Simulation summary

We ran PET-OMat-S (machine-learned potential) on the (001) surface plane of rutile VO₂ (P4₂/mnm, No. 136) (film thickness 5.6 Å) and found that its E_surf is 1.23 J/m^2.